Calculated properties

Compound & Symmetry & System & Method & Remark & Result \\
\hline
In$_2$IrO$_6$ & P4$_2$/mnm & (001) surface, t$_{film}$ = 14.7 Å & DFT-LDA & doubtful: it includes the strain energy of another functional's geometry & surface energy 1.95 J/m² \\
CoPRh & P4/nmm & (100) surface, t$_{film}$ = 3.5 Å & r2SCAN meta-GGA & - & density of states within about 0.2 eV of the Fermi level 0.512 states/eV per atom; spin polarisation near the Fermi level -22.08 %; largest spin moment on one atom 1.143 μB \\
MnFe2Ni3 & Amm2 & - & DFT (PBEsol) & without LO-TO splitting & highest zone-center phonon 305 cm⁻¹ \\
Cl$_4$CuIn & I$\bar{4}$ & - & HSE06 hybrid DFT & doubtful & calculated widest gap near the Fermi level 2.929 eV \\
MgPtPdAl & F-43m & - & HSE06 hybrid DFT & - & density of states within about 0.2 eV of the Fermi level 0.311 states/eV per atom; mean Fermi velocity 10.66 10⁵ m/s \\
F$_4$MgMn & C2/c & (110) surface, t$_{film}$ = 9.2 Å & r2SCAN meta-GGA & - & ionization energy 5.75 eV \\
AlBr$_6$GaPb & R3 & - & MACE-MPA-0+D3(BJ) (machine-learned potential) & - & volume 33.5 Å³ per atom \\
Lu5SbTeO12 & P1 & - & HSE06+D3 & - & volume 13.1 Å³ per atom \\
Be2GeSiP4 & I-4 & - & HSE06 hybrid DFT & - & calculated widest gap near the Fermi level 1.627 eV; calculated gap between filled and empty levels 1.627 eV \\
Ni5Ga4Al & P4/mmm & (101) surface, 8.5 Å film & r2SCAN meta-GGA & - & density of states within about 0.2 eV of the Fermi level 0.587 states/eV per atom \\
CrCu$_2$Se$_4$ & I$\bar{4}$2m & atomically thin sheet, 2-layer slab & r2SCAN meta-GGA & - & ionization energy 5.12 eV \\
Ga$_5$In$_3$Sb$_8$ & P3m1 & Cd at the Ga position (site 1 of 5), 1-in-15 replacement & GAM & - & substitution energy 0.54 eV \\
GeScSe & P4/nmm & (100) surface, t$_{film}$ = 11.0 Å & DFT (PBEsol) & - & work function 4.38 eV \\
D03 Fe$_3$Ga & - & Si at the Fe position (next to 8 Fe), 8.33% Si substitution & TM & - & density of states within about 0.4 eV of the Fermi level 0.925 states/eV per atom; spin polarisation near the Fermi level -27.71 %; net spin moment of the cell 19.48 μB; largest spin moment on one atom 2.503 μB \\
IrNi$_3$Sc$_2$ & R$\bar{3}$m & neutral vacancy on the Ir sublattice, supercell size: 24 atoms & AM05 & - & density of states within about 0.4 eV of the Fermi level 0.912 states/eV per atom \\
CaIn$_2$Te$_4$ & Cccm & Bi at the Te position (site 2 of 2), 1-in-16 replacement & DFT-LDA & - & net spin moment of the cell 1 μB; largest spin moment on one atom 0.643 μB \\
CmCdO$_2$ & P4/mmm & - & WC & doubtful: it includes the strain energy of another functional's geometry & energy of mixing from CmO and CdO in the Fm-3m structure 1.923 meV/atom \\
AgC$_4$N$_3$ & Ima2 & B at the C position (site 3 of 3), 1-in-32 replacement & r2SCAN+D3(BJ) & - & lattice constant a 7.872 Å; lattice constant b 9.712 Å; lattice constant c 6.269 Å; mean distance from the doped site to its nearest neighbour 1.285 Å; change in volume per atom -0.191 % \\
16H polytype of CdI2 & P63mc & sheet, 3 layers & HLE16 & - & ionization energy 8.07 eV \\
Pb2Sn2S3Se & R-3m & (10-10) surface, 4.8 Å film & HSE06 hybrid DFT & - & ionization energy 4.75 eV \\
PbSnS2 & C2/m & - & DFT (PBEsol) & - & volume 24.6 Å³ per atom \\
In$_6$ScY & P4/mmm & - & DFT (PBEsol) & - & density of states within about 0.4 eV of the Fermi level 0.425 states/eV per atom \\
AuFe$_2$Pd$_8$ & - & slab cut parallel to the (001) plane, thickness: approx. 12 Å, indexing: ordered cell, substitution: Pt for outermost Pd & HSE06 hybrid DFT & doubtful: the cells may be in different spin or electronic states, so their differences needn't come from the stated change & magnetic moment 0.89 μB per atom \\
I$_6$Mg$_2$Mn & - & neutral vacancy on the Mn sublattice in a sheet, supercell size: 36 atoms & HSE06 hybrid DFT & - & electron affinity 6.67 eV \\